First-principles data

[DFT-r2SCAN] GdH8N4Rb (C2/c, no. 15): hull distance = 0.0 meV/atom, cohesive energy Ec = 3.64 eV per atom, calculated density = 3.06 g/cc
[DFT-r2SCAN] C6H6AgN3O5 (P-1, no. 2): bandgap (r2SCAN, SOC not included) = 2.02 eV
[r2SCAN+U] MgMn6O20Sr8 (P1, no. 1): shortest Mn–O distance = 1.79 Å, shortest Mg–O distance = 1.93 Å, shortest Sr–O distance = 2.33 Å
[DFT-r2SCAN] BrClCs2F8 (Immm, no. 71): electron DOS mass mde = 12 m_0, effective DOS Nc (T = 300 K) = 1.1e+21 per cm³, energy difference between the first and second conduction bands = 0.00 eV, mh = 9.8 m_0, hole DOS effective mass = 7.6 m_0, VB effective density of states at room temperature = 5.3e+20 per cm³
[r2SCAN+rVV10] C7H3NO6U (P2_12_12_1, no. 19): calculated density = 3.21 g/cc
[DFT-r2SCAN] Pd5Pt2Zn (Pbam, no. 55): maximum ρλ over the transport axes = 10.3 ×10⁻¹⁶ Ω m²
[DFT-r2SCAN] MgPd5Pt6 (Immm, no. 71): absorption cross section per particle volume (C_abs/V) for a small sphere immersed in water, 400 to 700 nm = 13 μm²/μm³, absorption cross section per particle volume (C_abs/V) for a small sphere immersed in water, 700 to 1350 nm = 2.5 μm²/μm³
[DFT-r2SCAN] AlScY2 (P4/mmm, no. 123): Im ε_inter at ħω = 0.5 eV = 50, Im ε_inter at ħω = 0.75 eV = 29, Im ε_inter at ħω = 1 eV = 36, Im ε_inter at ħω = 1.25 eV = 38, Im ε_inter at ħω = 1.5 eV = 34, Im ε_inter at ħω = 2 eV = 15
[DFT-HSE06] C8H8Cl2O4S (P-1, no. 2): computed direct gap Eg^dir = 4.36 eV, computed band gap with SOC = 4.33 eV
[DFT-r2SCAN] Cu5NbNi6 (P2/m, no. 10): maximum ρλ over the transport axes = 22.5 ×10⁻¹⁶ Ω m²
[DFT-r2SCAN] CrInMgS4 (Imma, no. 74): compression modulus = 78 GPa
[r2SCAN shifted to the HSE06 gap] Li2CdGeF8 (Cmmm): photon energy at which the direct absorption coefficient reaches 1 μm⁻¹ = 7.22 eV, computed offset of the absorption onset above the band gap = 0.83 eV, photon energy at which the direct absorption coefficient reaches 10 μm⁻¹ = 7.88 eV, direct absorption coefficient at 589 nm = 0.00 per μm, ideal solar cell efficiency η (thickness L = 0.5 μm, direct absorption) = 0.0 %